SevenNet-l3i5 (machine-learned potential) predicts that ordered MgS₀.₅Se₀.₅ in P4̄m2 (uniaxial strain ε = +1.6% along [001]) has a volume of 25.1 Å³ per atom.

rev-vdW-DF2 gives orthorhombic SiS2 in Ibam an electron effective mass of 0.91 electron masses.